DFT results

## reaction Mo(N(CH3)2)4(g) + 4 O2(g) → Mo(s) + 8 CO(g) + 12 H2(g) + 2 N2(g)
optB88-vdW//rev-vdW-DF2 results
remark: this method missed its lab check, putting depositions too far uphill
electronic reaction energy: -3.76 eV
reaction free energy with each gas at 1 bar (200 °C): -17.53 eV
reaction free energy with each gas at 1 bar (300 °C): -19.82 eV
reaction free energy with each gas at 1 bar (400 °C): -22.13 eV